DFT results

Formula	Case	Method	Remark	Result
amorphous HfO2 with 6.7 OH per nm²	C atom (bonded to 3 H and C; one of 2 alike) of intact adsorbed HNEt2, coverage 0.84 per nm²	r²SCAN on r²SCAN+rVV10 geometries	one small patch, and a learned potential made the glass	ground-state partial charge on C from Bader analysis 0.03 e; q_Bader(C) with the core hole (hole charge included) -1.10 e; increase in the adsorbate's Bader electron population with the core hole (an overestimate of the charge transfer) 0.09; initial-state ΔBE(C 1s) range across like atoms (max − min) 0.25 eV
pristine TiN(100)	C atom (bonded to 2 H, N and C; C-N 1.45 Å, C-C 1.53 Å) of intact adsorbed Hf(NEtMe)4, surface coverage 0.56 nm⁻²	r²SCAN on r²SCAN+rVV10 geometries	-	ground-state partial charge on C from Bader analysis 0.51 e
α-cristobalite SiO2(101) with 4.9 single silanols per nm²	C atom (in C2H4Al; bonded to 2 H, C and Al; one of 2 alike) of the adsorbed product of the step O-AlEt2* → O-Al(CH2CH2)* + C2H6 (earlier: AlEt3 monomer binds at O-H and loses Et as C2H6), coverage 0.61 per nm²	r²SCAN on r²SCAN+rVV10 geometries	the product may have lower forms	ground-state partial charge on C from Bader analysis -0.64 e; q_Bader(C) with the core hole (hole charge included) -1.28 e; increase in the adsorbate's Bader electron population with the core hole (an overestimate of the charge transfer) 0.14; initial-state ΔBE(C 1s) range across like atoms (max − min) 0.20 eV
bare cubic TaN(100), distorted	C atom (bonded to 3 H and C; one of 2 alike) of intact adsorbed Ru(EtCp)2, coverage 0.65 per nm²	r²SCAN on r²SCAN+rVV10 geometries	the thin slab distorts; the surface is metastable, as it has a lower form; a lower magnetic state wasn't used; partly dissociated, with a bond stretched by over 18%; a bond of the surface opens	ground-state partial charge on C from Bader analysis -0.01 e; initial-state ΔBE(C 1s) range across like atoms (max − min) 0.06 eV